hybrid DFT (HSE06) gives interstitial H near the interface of Al2O3 on cation-terminated In0.5Ga0.5As(001) (4.4 Å into the amorphous Al2O3 from interface 1, the upper cation-terminated (001) face of In0.5Ga0.5As against Al2O3, bonded to 1 O at charge +1, bonded to 1 Al at charge -1) (remark: one site in one model; shallow levels aren't counted; its depth differs with its charge) a stable charge from the valence band maximum to the conduction band minimum of In₀.₅Ga₀.₅As of 1 e.